First-principles data

Task: estimate the LAK on r2SCAN geometries result for an O atom (bonded to 4 Zn at 1.94 to 2.12 Å) in amorphous ternary oxide containing gallium and zinc in a mole ratio of 1 to 2 (pristine structure from quench run 1) (remark: such values missed their lab check; a learned potential made the glass).
Answer: ¹⁷O quadrupole coupling constant (C_Q) 4.65 MHz

Task: estimate the LAK on r2SCAN geometries result for a Ga atom (bonded to 4 O and 1 H; to 5 O without the defect; 1.83 Å from the defect) at an O vacancy holding one H (charge +1; as H on metal; the missing O was bonded to 1 In, 1 Ga and 1 Zn; nearest metals Zn at 1.9 Å, Ga at 2.0 Å, In at 2.2 Å, Ga at 2.6 Å and Ga at 2.9 Å) in InGaZnO4 with an amorphous structure (remark: such values missed their lab check; a learned potential made the glass).
Answer: ⁷¹Ga NMR quadrupolar coupling parameter C_Q -12.8 MHz

Q: What does scalar-relativistic LDA give for the Al + Sb system (two neutral atoms in free space) (classical trajectories on the repulsive branch of the lowest potential curve found, at the stated c.m. energy) (remark: not checked against measurements; the basis may hold a barely bound electron too tightly)?
A: The momentum-transport cross section for collisions at 3000 eV is 0.563 Å².

Q: What does HSE06-D3(BJ)//r2SCAN+rVV10 with a CCSD(T) cluster correction give for the etch step (*O)3SiBr + HF(g) + H2O(g) → (*O)3SiF + HBr(g) + H2O(g) (HF replacing Br, with H2O as the proton's relay) on α-cristobalite SiO2(101) slab terminated by 4.9 single Si–OH groups per nm² of surface (in-plane cell area of 1.63 nm²) (remark: r2SCAN+rVV10 missed its lab check on barriers; a higher saddle may lie on the way; a lower path may exist; the saddle covers only part of the step)?
A: The intrinsic activation barrier (referenced to the adsorbed reactants) is 1.48 eV, the ΔE‡ measured from the separated reactants is 0.29 eV and the reverse activation energy from an intermediate is 1.51 eV.

Q: What does r2SCAN meta-GGA give for the vacancy-vacancy pair (Va_O–Va_O) in rhombohedral LaAlO3 (R-3c, no. 167) (lowest-energy structure taken separately for each charge) (remark: rough, as the host's stress is far from linear; not checked against measurements)?
A: The linear pressure coefficient of ε(+1/0) − E_VBM is -6 meV/GPa and the pressure derivative of the (+1/0) level depth below the conduction-band minimum is 0 meV/GPa.

Task: estimate the HSE06 (relaxed in HSE06) result for one added water molecule (whole or as two hydroxyls) in amorphous In-Ga-Zn oxide (In:Ga:Zn = 3:2:1) (at a site beside a void where it rests at charge 0 as two hydroxyls, with O bonded to Ga at 1.92 Å, In at 2.19 Å, In at 2.40 Å, and O bonded to In at 2.07 Å, In at 2.13 Å) (remark: a learned potential made the glass; not checked against measurements, and a related check on crystals missed; one site in one model).
Answer: dissociation energy ΔE_diss (intact molecule → two hydroxyls) -0.54 eV

Task: estimate the DD-r2SCAN result for the N-H pair (N_i–H_i) in monoclinic HfO2 (P21/c, no. 14) (total magnetization (μB): 1 for q = +3, 0 for q = +2, metastable minimum for q = +2) (remark: the pair isn't bound at some charges).
Answer: charge-state transition level (3+/2+) referenced to the VBM 2.31 eV and charge-state transition level (3+/2+) under the CBM 4.27 eV

Q: What does RPBE ΔSCF on r2SCAN+rVV10 geometries give for a C atom (in C3H9GeO3; bonded to 3 H and O; one of 3 alike) of reacted Ge(OMe)4 (split into C3H9GeO3 (on Cu) and CH3O (on Cu)) on clean Cu(111) (θ = 1.14 nm⁻²) (remark: not checked against measurements; other products may be lower; the hole is probably overscreened in this small cell; a charge-transfer final state, so the main line may lie higher)?
A: The core-level C 1s binding-energy shift (relative to C bonded to 3 H and O in gaseous Ge(OMe)4, after adding the adsorbate-free surface's work function) is -0.96 eV.

Q: What does HSE06//r2SCAN+rVV10 give for initially bare rutile SnO2(110), after replacing 0.8 O per nm² by 2 Cl each (1.29 nm² cell) (remark: sensitive to the slab's thickness)?
A: The valence band edge of the top half of the slab, referenced to the vacuum level is -8.54 eV and the lowest empty level of the top half of the slab, measured from vacuum is -6.36 eV.

Q: What does LAK + Landauer transport give for Cl at the Σ11 (113)[1-10] STGB in fcc Ir (sitting substitutionally on Ir positions, solute excess counted as 2.72 solute atoms per nm²) (remark: the same calculation in r2SCAN missed its lab check on pure metals' clean boundaries; may not be converged)?
A: The change in specific resistance relative to the clean grain boundary is 0.169 fΩ m², the specific resistance is 0.467 fΩ m², the mean reflection coefficient for electrons is 48.4 % and the conductance per area from the Landauer formula is 1.036 ×10¹⁵ S/m².

Task: estimate the HSE06-D3(BJ) on r2SCAN+rVV10 geometries result for free-standing monolayer 1H-MoS2 with one S vacancy in the upper face (in a periodic sheet of 80 atoms).
Answer: calculated gap between the filled and empty levels at Γ 1.72 eV

Q: What does HSE06+D3(BJ) give for Cl on S's site with added H near the interface of amorphous HfO2 on monolayer MoS2 (at a depth of 1.3 Å in single-layer MoS2 from interface 1) (remark: one site in one model)?
A: The net magnetic moment (spin only) in charge state -1 is 1 Bohr magnetons and the Hirshfeld spin moment of the Mo atom carrying the most spin, charge state -1 is 0.62 Bohr magnetons.

Task: estimate the r2SCAN ΔSCF on r2SCAN+rVV10 geometries result for a C atom (bonded to O, and to Ni of the surface) of intact adsorbed CO on bare NiAl(110) (coverage 1.08 per nm²) (remark: not checked against measurements).
Answer: C 1s binding energy shift relative to C bonded to O in gas-phase CO (work function of the adsorbate-free surface added) -5.35 eV, initial-state term of ΔEB(C 1s) relative to C attached to O in CO gas, after adding the work function Φ of the adsorbate-free surface 0.71 eV and core-hole screening part of the C 1s CLS relative to C bonded to O in an isolated CO molecule, with the pre-adsorption surface work function added to the binding energy -6.06 eV

Q: What does ωB97M-V//ωB97X-D3(BJ) give for the gas-phase dissociative electron attachment e⁻ + Ni(MeCp)(allyl) → Ni(allyl)⁻ + MeCp (remark: not checked against measurements)?
A: The thermochemical threshold Eth(0 K) is 3.13 eV.

Q: What does PBEsol (partly with r2SCAN force constants) + T-matrix and Boltzmann transport give for W on the Ga site (W_Ga) in β-Ga2O3 (C2/m, no. 12) (1×10²⁰ defects per cm³ on octahedral gallium sites, each of charge +3, ignoring scattering by free electrons and holes) (remark: the same calculation in r2SCAN missed its lab check on dopants that give free carriers; the defect's scattering is probably a little low; the change in the bonds probably reaches beyond the atoms calculated; the longest shear waves are probably too slow)?
A: The defect contribution to the mean phonon scattering rate at 1 THz is 17 ns⁻¹.

Task: estimate the HSE06-D3(BJ)//r2SCAN+rVV10 result for (2,4-dimethylpentadienyl)(ethylcyclopentadienyl)ruthenium adsorbed on (3 NH2 + 1 NH3) per 4 top Al atoms on AlN(0001) (supercell area of 1.00 nm²) (remark: not checked against measurements; crowded by its periodic images; the polar slab has an unscreened field).
Answer: molecular E_ads, negative for exothermic adsorption -0.83 eV